MgO6Sn2Sr (#137) by DFT-r2SCAN -> mean atomic volume 12.2 Å^3/atom
BiNaO24P6Sn3 (#146) by r2SCAN+rVV10 -> modulus of rigidity (G) 43 GPa, E 107 GPa
Li2SrB14 (P4/mbm) by DFT-r2SCAN -> enthalpy of formation -0.30 eV/atom
Tb2Ni2O7 (Fd-3m) by DFT-HSE06 (remark: 4f levels left out) -> calculated lowest direct bandgap 1.75 eV
(201)-oriented Bi2CuLa surface (#129) by r2SCAN+rVV10 -> WF 3.92 eV
La2O6TiV (#14), double counting: following, kelvin: 1000, wavelength: 633 by r2SCAN+DMFT at 1000 K with no U on the anions, paramagnetic, at long wavelengths -> DMFT refractive index n in the long-wavelength limit 2.29
Ga4Re24Ti (#217) by DFT-r2SCAN -> modulus of rigidity (G) 80 GPa, E 222 GPa
CsO3Pa (#12) by DFT-r2SCAN -> magnetization M 0.00 μB/atom